Simulation summary

| formula | case | theory | remark | rising-edge energy at 0.25 Mb in the O K-edge absorption spectrum [eV] | O K-edge absorption centroid position in the 528–548 eV window [eV] | O K-edge NEXAFS peak position (1st of 3) [eV] | photon energy of O K-edge absorption peak 2 of 3 [eV] | O K-edge XANES peak position (peak 3 of 3) [eV] |
|---|---|---|---|---|---|---|---|---|
| amorphous InGaZnO₄ generated with a cooling rate of 3 K/ps | O atom (neighbours Ga at 1.80 Å (which has 4 O), Zn at 1.99 Å (4 O), In at 2.16 Å (6 O)), pristine structure from quench run 2, 1 eV line broadening, absolute energy scale set by the measured peak of ZnO | r²SCAN with a full core hole | such values missed their lab check; a learned potential made the glass | 532.13 | 538.49 | 534.0 | 537.7 | 546.4 |